First-principles data

Within rev-vdW-DF2, the reaction Ru(Cp)* + O* → Ru(cyclo[CCHCHCHCH])* + OH* on Ru(0001) (remark: this method missed its lab check) is found to have an activation barrier from the separately adsorbed reactants of 1.83 eV.